Computed values

Ba2IrPtSe6 (space group Fm-3m); DFT-LDA (remark: doubtful); density of states within about 0.2 eV of the Fermi level 1.128 states/eV per atom
Mg2AgGaTe3Se (space group P1); DFT (r2SCAN); volume 30.4 Å³/atom